First-principles data

r2SCAN run on Pd3NiHf2 (P4mm) finished: shortest Hf–Ni bond length = 2.71 Å, shortest Ni–Pd bond length = 2.72 Å, shortest Hf–Pd bond length = 2.73 Å
r2SCAN run on Sc3MgCo (P21/m) finished: first-neighbor distance r(Co–Co) = 2.39 Å, shortest Sc–Co bond length = 2.54 Å, shortest Sc–Mg bond length = 3.10 Å
r2SCAN run on Pd2SrAs (Pnma) finished: shortest Pd–As bond length = 2.55 Å, shortest Sr–Pd bond length = 3.05 Å
r2SCAN run on RhPdLiF6 (P-31c) finished: shortest Rh–F bond length = 1.98 Å, shortest Li–F bond length = 2.00 Å, shortest Pd–F bond length = 2.18 Å
r2SCAN run on CoYH4 (Cmcm) finished: shortest Co–H bond length = 1.63 Å, shortest Y–H bond length = 2.26 Å
r²SCAN+rVV10 run on Y3Sb2P (P-3m1) finished: shortest Y–P bond length = 2.89 Å, shortest Y–Sb bond length = 3.05 Å
r2SCAN run on BaRhSi3 (I4mm) finished: shortest Rh–Si bond length = 2.42 Å, shortest Ba–Si bond length = 3.26 Å
r²SCAN+rVV10 run on GdK3As2S8 (C2/c) finished: shortest As–S bond length = 2.13 Å, shortest Gd–S bond length = 2.79 Å, shortest K–S bond length = 3.12 Å
r2SCAN run on PdFe3P2 (Pmc2_1) finished: shortest Fe–P bond length = 2.14 Å, shortest Pd–P bond length = 2.46 Å
r²SCAN+rVV10 run on Pu3ThK4Se8 (R-3m) finished: shortest Th–Se bond length = 2.93 Å, shortest Pu–Se bond length = 2.96 Å, shortest K–Se bond length = 3.29 Å
r²SCAN+U run on FeLiF6 (P4_2nm) finished: shortest Fe–F bond length = 1.75 Å, shortest Li–F bond length = 1.97 Å
r2SCAN run on Y6GeAs2Se3 (C2/m) finished: shortest Y–Ge bond length = 2.83 Å, shortest Y–As bond length = 2.86 Å, shortest Y–Se bond length = 2.95 Å
r²SCAN+rVV10 run on NbCs2SBr5 (I4mm) finished: shortest Nb–S bond length = 2.19 Å, shortest Nb–Br bond length = 2.58 Å, shortest Cs–Br bond length = 3.72 Å
r2SCAN run on Pt2IrLa8C (P2/m) finished: shortest La–C bond length = 2.65 Å, shortest La–Pt bond length = 2.88 Å, shortest La–Ir bond length = 2.89 Å
r2SCAN run on AlPtLa (Pbcm) finished: shortest Pt–Al bond length = 2.63 Å, shortest La–Pt bond length = 3.14 Å
r2SCAN run on CeKCsF6 (P-31c) finished: shortest Ce–F bond length = 2.17 Å, shortest K–F bond length = 2.66 Å, shortest Cs–F bond length = 3.03 Å
r2SCAN run on Zn8Mg3Y3 (Immm) finished: first-neighbor distance r(Zn–Zn) = 2.47 Å, shortest Mg–Zn bond length = 2.64 Å, shortest Y–Zn bond length = 3.04 Å
r²SCAN+rVV10 run on NpCl2F5 (P-1) finished: shortest Np–F bond length = 1.99 Å, first-neighbor distance r(Cl–Cl) = 2.00 Å
r2SCAN run on AuMgY2 (P4/mmm) finished: shortest Y–Au bond length = 3.11 Å, shortest Y–Mg bond length = 3.28 Å
r2SCAN run on Al5Pd4Ni (P4/mmm) finished: shortest Ni–Al bond length = 2.52 Å, shortest Pd–Al bond length = 2.63 Å
r²SCAN+rVV10 run on C2H8Br2N4S2Se (P2_1/c) finished: shortest H–N bond length = 1.01 Å, shortest C–N bond length = 1.31 Å, shortest C–S bond length = 1.76 Å, shortest Se–S bond length = 2.24 Å, shortest H–Br bond length = 2.36 Å
r²SCAN+rVV10 run on K2NaErCl6 (P21/c) finished: shortest Er–Cl bond length = 2.60 Å, shortest Na–Cl bond length = 2.72 Å, shortest K–Cl bond length = 3.10 Å
r²SCAN+rVV10 run on MgCeK2Se4 (P2/m) finished: shortest Mg–Se bond length = 2.81 Å, shortest Ce–Se bond length = 2.82 Å, shortest K–Se bond length = 3.24 Å
r2SCAN run on SrRhAl2 (Cmcm) finished: shortest Rh–Al bond length = 2.53 Å, shortest Sr–Rh bond length = 3.04 Å
r2SCAN run on A15 V3Au (Pm-3n) finished: first-neighbor distance r(V–V) = 2.44 Å, shortest V–Au bond length = 2.73 Å
r2SCAN run on YbCoGe2 (Cmcm) finished: shortest Co–Ge bond length = 2.25 Å, shortest Yb–Ge bond length = 3.09 Å
r2SCAN run on Cu5IrZr6 (Cmmm) finished: shortest Zr–Cu bond length = 2.77 Å, shortest Zr–Ir bond length = 2.82 Å
r2SCAN run on TaCuTe2 (P2_1/m) finished: first-neighbor distance r(Cu–Cu) = 2.51 Å, shortest Cu–Te bond length = 2.58 Å, shortest Ta–Te bond length = 2.78 Å
r2SCAN run on NpSc2Ba3O9 (P-3m1) finished: shortest Sc–O bond length = 2.04 Å, shortest Np–O bond length = 2.06 Å, shortest Ba–O bond length = 2.88 Å
r²SCAN+rVV10 run on SrBa5Sb4 (C2/m) finished: shortest Ba–Sb bond length = 3.40 Å, shortest Sr–Sb bond length = 3.53 Å
r2SCAN run on Au2CuF12 (C2/c) finished: shortest Au–F bond length = 1.88 Å, shortest Cu–F bond length = 1.92 Å
r2SCAN run on Sc4AuC2 (Cmcm) finished: shortest Sc–C bond length = 2.28 Å, shortest Sc–Au bond length = 2.74 Å